{"formula": "SnNiMn(11-20) slab", "sg": "P63/mmc, no. 194", "case": "t_film = 8.6 Å", "xc": "PBEsol+DMFT", "maximum long-time d-shell magnetic moment in the paramagnetic phase [μB]": 3.759, "largest equal-time local magnetic moment of any d shell [μB]": 3.860}
{"formula": "CdAg2SiS3Se(010) slab", "sg": "Cm, no. 8", "case": "t_film = 15.7 Å", "xc": "MS0", "electron affinity χ [eV]": 4.36}
{"formula": "Ga4Cu3ZnEu2", "sg": "Cm, no. 8", "xc": "PET-OMat-S (machine-learned potential)", "polycrystalline shear wave velocity [km/s]": 1.875, "elastic-constant Debye temperature TD [K]": 235.5}
{"formula": "beta-osmium tetraphosphide(001) slab", "case": "t_film = 18.7 Å", "xc": "MACE-MPA-0 (machine-learned potential)", "surface energy [J/m^2]": 1.53}
{"formula": "Hf3Zr2S2Se8", "sg": "Cm", "xc": "r2SCAN+D3(BJ)", "a-axis lattice constant [Å]": 23.05, "lattice parameter b [Å]": 3.742, "c lattice constant [Å]": 8.908, "volumetric mass density [g/cm3]": 6.302, "⟨dNN⟩ [Å]": 2.620, "angle β between the conventional lattice vectors a and c [deg]": 104.1}
{"formula": "WRuO4", "sg": "Cmmm", "case": "neutral Ru-on-W antisite, 24-atom cell", "xc": "LDA", "density of electronic states g(E) within roughly 0.4 eV on either side of the Fermi level [states/eV per atom]": 0.498}
{"formula": "strontium trisulfide (SrS3)", "sg": "Aea2, no. 41", "case": "(100) face, t_film = 13.5 Å", "xc": "r2SCAN", "surface energy [J/m^2]": 0.33}
{"formula": "SnAu5Y6", "sg": "Cmmm, no. 65", "xc": "r2SCAN", "ΔHf [eV atom⁻¹]": -0.90}
{"formula": "Sn6Ir4Zr(001) slab", "sg": "I-42m, no. 121", "case": "t_film = 9.6 Å", "xc": "LDA", "WF [eV]": 4.62}
{"formula": "SnCaSr(110) slab", "sg": "F-43m, no. 216", "case": "t_film = 13.6 Å", "xc": "r2SCAN", "surface energy [J/m^2]": 0.62}
{"formula": "TiSc2O5(001) slab", "sg": "Cmcm, no. 63", "case": "t_film = 20.0 Å", "xc": "HSE06", "electron affinity χ [eV]": 3.40}
{"formula": "ZnHg2Cd2S5(010) slab", "sg": "Cm, no. 8", "case": "t_film = 4.1 Å", "xc": "PET-OMAD-S (machine-learned potential)", "surface energy [J/m^2]": 0.28}
{"formula": "TaHfK2O6", "sg": "Fm-3m, no. 225", "case": "neutral K monovacancy (V_K), supercell size: 40 atoms", "xc": "HSE06", "density of electronic states g(E) within roughly 0.4 eV on either side of the Fermi level [states/eV per atom]": 0.451}
{"formula": "Pd2Te3", "sg": "R-3m, no. 166", "case": "neutral Pd-on-Te antisite defect (Pd_Te) (3-fold site), Pd-rich limit, 35-atom supercell", "xc": "mBEEF", "remark": "doubtful: it includes the strain energy of another functional's geometry", "ΔEf [eV]": -0.04}
{"formula": "Al3Ga5TeSe7", "sg": "P3m1, no. 156", "xc": "r2SCAN+D3(BJ)", "ΔHf [eV atom⁻¹]": -0.69}
{"formula": "AlIn5P4As2", "sg": "Pm, no. 6", "case": "neutral Al-on-P antisite defect (Al_P) (site 4 of 4), supercell size: 24 atoms", "xc": "HSE06", "calculated largest Eg near the Fermi energy [eV]": 0.387, "calculated HOMO-LUMO gap [eV]": 0.000}
{"formula": "Ni2GeSi", "sg": "Pmc21", "case": "(010) surface, 11.3 Å film", "xc": "PBEsol", "WF [eV]": 4.45}
{"formula": "BiSr3O6", "sg": "R-3, no. 148", "xc": "HSE06", "density of electronic states g(E) within roughly 0.4 eV on either side of the Fermi level [states/eV per atom]": 0.839, "Voigt–Reuss–Hill shear modulus [GPa]": 32.54, "Hill-averaged Young's modulus [GPa]": 86.10, "stiffness matrix element C11 [GPa]": 148.0, "stiffness matrix element C12 [GPa]": 77.49, "stiffness matrix element C13 [GPa]": 43.18}
{"formula": "TaSrF7", "sg": "P21/m, no. 11", "xc": "r2SCAN", "volume [Å³ per atom]": 13.1}
{"formula": "Rb2H2Te(010) slab", "sg": "C2/c, no. 15", "case": "t_film = 11.8 Å", "xc": "SCAN+rVV10", "remark": "doubtful: it includes the strain energy of another functional's geometry", "surface energy [J/m^2]": 0.24}
{"formula": "ZnCaAs(010) slab", "sg": "C2/m, no. 12", "case": "t_film = 10.5 Å", "xc": "r2SCAN", "ionization energy [eV]": 3.50}
{"formula": "TiHfGe", "sg": "P4/nmm, no. 129", "case": "Zr atom occupying a Hf lattice site (Zr_Hf), 1 out of 8", "xc": "HSE06", "substitutional energy [eV]": -0.23}
{"formula": "AlTlAg2S4", "sg": "I-4, no. 82", "case": "Zn atom occupying an Ag lattice site (Zn_Ag) (site 1 of 2), 1 out of 8", "xc": "HSE06", "remark": "doubtful", "net spin magnetization integrated over the cell [μB]": 0.001, "largest on-site spin moment [μB]": 0.000}
{"formula": "ScIn3Al4N8", "sg": "C2", "xc": "HSE06", "calculated largest Eg near the Fermi energy [eV]": 3.013, "calculated HOMO-LUMO gap [eV]": 3.013}